Simulation summary

RuGe3O8 (Immm), lattice fixed to that of RuIr3O8
functional: DFT-PBEsol
density of states within about 0.4 eV of the Fermi level: 0.158 states/eV per atom
spin polarisation near the Fermi level: -29.37 %
largest spin moment on one atom: 1.032 μB

IrSbP (P21/c), +1.6% biaxial (001) strain at constant perpendicular cell length
functional: TASK
remark: doubtful
mean electron mass: 1.34 electron masses